Computed values

orthorhombic Ni2CuSn (Ama2), (100) face, 8.5 Å thick film by DFT (PBEsol) -> surface energy 1.42 J/m²